First-principles data

With DFT-r2SCAN, we obtain for a Ga atom (neighbours O at 1.86, 1.92, 1.93 and 2.20 Å; H at 1.59 Å; nearest metal Zn at 2.94 Å; 1.59 Å from the defect) at interstitial H (charge -1; as H on metal; nearest metals Ga at 1.6 Å, Zn at 2.3 Å, Zn at 2.5 Å, In at 3.1 Å and Ga at 3.1 Å) in amorphous InGaZnO4 cooled from the melt at 270 K/ps (remark: such values missed their lab check; a learned potential made the glass; usually not the lowest form at this charge) a ⁷¹Ga NMR quadrupolar coupling parameter C_Q of -25.6 MHz and an EFG asymmetry parameter η of 0.55. Calculations on a Ga atom (neighbours O at 1.95, 1.96, 1.97, 2.01 and 2.05 Å; H at 1.81 Å; nearest metal In at 3.12 Å; 1.81 Å from the defect) at interstitial H (charge -1; as H on metal; nearest metals Ga at 1.8 Å, In at 1.8 Å, In at 2.9 Å, Ga at 3.0 Å and Ga at 3.3 Å) in amorphous InGaO_x (In/Ga = 2/1) with LAK on r2SCAN geometries (remark: such values missed their lab check; a learned potential made the glass; usually not the lowest form at this charge) yield a ⁷¹Ga NMR quadrupolar coupling parameter C_Q of 12.1 MHz and an EFG asymmetry parameter η of 0.88. Calculations on a Ga atom (bonded to 4 O; 3.69 Å from the defect) at an O vacancy holding one H (charge +1; as H on metal; the missing O was bonded to 2 Ga and 1 Zn; nearest metals Ga at 1.9 Å, Zn at 1.9 Å, Ga at 2.4 Å, Ga at 3.7 Å and Zn at 3.9 Å) in amorphous In-Ga-Zn oxide (In:Ga:Zn = 1:3:2) with HSE06 on r2SCAN geometries (remark: such values missed their lab check; a learned potential made the glass) yield a ⁷¹Ga NMR quadrupolar coupling parameter C_Q of -25.7 MHz. Calculations on a Ga atom (bonded to 4 O; 3.66 Å from the defect) at an O vacancy holding one H (charge -1; as H on metal; the missing O was bonded to 3 Ga; nearest metals Ga at 1.5 Å, Ga at 1.7 Å, Ga at 2.2 Å, Ga at 2.9 Å and Ga at 3.4 Å) in Ga2O3 in the amorphous state with HSE06 on r2SCAN geometries (remark: such values missed their lab check; a learned potential made the glass; metals trap two of the electrons, and in HSE06 such forms are almost never as stable as charge +1; includes a lasting rearrangement of the glass) yield a ⁷¹Ga NMR quadrupolar coupling parameter C_Q of -11.8 MHz. With DFT-r2SCAN, we obtain for a Ga atom (bonded to 4 O; to 5 O without the defect; 3.57 Å from the defect) at an O vacancy (charge +2; the missing O was bonded to 1 In and 2 Ga; nearest metals Ga at 1.7 Å, Ga at 2.1 Å, In at 2.8 Å, Zn at 3.0 Å and Ga at 3.4 Å) in amorphous phase of In-Ga-Zn-O with 1:4:1 cation stoichiometry (remark: such values missed their lab check; a learned potential made the glass) a ⁷¹Ga NMR quadrupolar coupling parameter C_Q of 21.4 MHz and an EFG asymmetry parameter η of 0.80. With HSE06 on r2SCAN geometries, we obtain for a Ga atom (bonded to 4 O at 1.81 to 1.92 Å) in amorphous GaZnO_x (Ga/Zn = 2/1) (defect-free, melt-quenched sample 2) (remark: such values missed their lab check; a learned potential made the glass) a ⁷¹Ga NMR quadrupolar coupling parameter C_Q of 12.1 MHz. Calculations on a Ga atom (bonded to 5 O; 3.71 Å from the defect) at an O vacancy holding two H (charge 0; as two H on metals; the missing O was bonded to 3 Ga; nearest metals Ga at 2.0 Å, Ga at 2.0 Å, Ga at 2.5 Å, Ga at 3.2 Å and Ga at 3.6 Å) in amorphous InGaO_x (In/Ga = 1/5) with LAK on r2SCAN geometries (remark: such values missed their lab check; a learned potential made the glass) yield a ⁷¹Ga NMR quadrupolar coupling parameter C_Q of -22.2 MHz. Calculations on a Ga atom (bonded to 4 O; 2.34 Å from the defect) at interstitial H (charge -1; as H on metal; nearest metals Zn at 1.6 Å, Zn at 1.7 Å, Ga at 2.3 Å, Zn at 2.8 Å and In at 3.1 Å) in amorphous phase of In-Ga-Zn-O with 1:3:6 cation stoichiometry with HSE06 on r2SCAN geometries (remark: such values missed their lab check; a learned potential made the glass; usually not the lowest form at this charge) yield a ⁷¹Ga NMR quadrupolar coupling parameter C_Q of -14.7 MHz.